optPBE-vdW predicts that beta-plumbic oxide(001) (8.5 Å film) (remark: doubtful) has a work function of 6.67 eV.

r²SCAN gives the (110) face of V-Pt-Ga compound VPtGa (I4mm) (5.9 Å film) a work function of 4.52 eV.

HSE gives the (100) face of palladium indium germanide (Pd$_7$InGe$_2$) (I4/mmm) (4.0 Å film) a work function of 4.67 eV.

r²SCAN predicts that the (110) face of Ca-Pt-Pd-In compound CaPtPdIn (F$\bar{4}$3m) (4.7 Å film) has a work function of 3.05 eV.

rVV10 gives the (10$\bar{1}$0) face of Mg-Cu compound Mg$_5$Cu (P$\bar{6}$2m) (18.4 Å film) a work function of 3.56 eV.

r²SCAN+rVV10 predicts that the (10$\bar{1}$0) face of cobalt nickel germanide (CoNiGe) (P$\bar{6}$2m) (11.4 Å film) has a work function of 4.73 eV.

GGA-PBEsol gives the (001) face of Mg-Pt-Al compound Mg$_5$Pt$_6$Al (Immm) (18.7 Å film) a work function of 4.16 eV.

HSE predicts that the (10$\bar{1}$1) face of Pd-Ag compound Pd$_4$Ag (R$\bar{3}$m) (9.5 Å film) has a work function of 4.87 eV.

GGA-PBEsol predicts that Si$_7$C(100) (I$\bar{4}$2m) (5.2 Å film) has a work function of 4.76 eV.

HSE gives the (010) face of Nb-Cr compound Nb$_5$Cr (Cmmm) (6.7 Å film) (remark: doubtful: the k-mesh, or the interpolation on it, may be too coarse) a work function of 4.63 eV.

r²SCAN predicts that a film, in (001) orientation, of Pd-Ni compound Pd$_4$Ni (about 9 Å thick ({100} on the underlying cubic axes)) has a work function of 5.09 eV.

r²SCAN gives a film, in (100) orientation, of W-Ir compound WIr$_3$ (about 9 Å thick ({0001} on the underlying hexagonal axes), with Ni for the outermost Ir) a work function of 4.92 eV.

r²SCAN+rVV10 predicts that the (11-20) surface of Sc4PtNi2Au (R-3m) (11.4 Å film) has a work function of 3.64 eV.

r²SCAN gives hexagonal magnesium diboride(10$\bar{1}$1) (6.3 Å film) a work function of 3.72 eV.

r²SCAN gives VWGeSi$_3$(010) (Amm2) (9.0 Å film) a work function of 4.29 eV.

r²SCAN predicts that the (10$\bar{1}$0) face of Cu-Sn-Bi compound Cu$_3$Sn$_2$Bi (P6$_3$/mmc) (10.9 Å film) has a work function of 4.40 eV.

GGA-PBEsol gives the (0001) face of Ti-Mo compound Ti$_2$Mo$_5$ (R$\bar{3}$m) (6.4 Å film) a work function of 3.85 eV.

DFT-LDA gives the (100) surface of Ta2Pd4Au3 (C2/m) (8.4 Å film) a work function of 4.46 eV.

GGA-PBEsol gives the (010) face of Fe-Zn-Ga compound Fe$_4$ZnGa (C2/m) (6.0 Å film) a work function of 4.76 eV.

HSE predicts that a film, in (100) orientation, of Ba-Pt-Pd compound Ba$_2$PtPd (about 11 Å thick (on the ordered crystal's own axes), with Au for the outermost Pd) (remark: doubtful: this k-mesh is coarse for a metal) has a work function of 2.55 eV.

r²SCAN gives the (110) face of manganese rhodium telluride (MnRhTe) (F$\bar{4}$3m) (6.4 Å film) a work function of 4.43 eV.

GGA-PBEsol predicts that the (0001) surface of GaSb (R-3m) (14.2 Å film) has a work function of 4.88 eV. Measurements on GaSb (zincblende, F-43m) find a work function of 4.76 eV.

r²SCAN+rVV10 predicts that the (110) face of V-Cr-Mn compound V$_4$CrMn (P4/mmm) (8.1 Å film) has a work function of 4.86 eV.

r²SCAN+rVV10 predicts that the (10$\bar{1}$0) face of Ca-Mg-Sc-Zn compound CaMgSc$_2$Zn$_4$ (R$\bar{3}$m) (4.1 Å film) has a work function of 3.29 eV.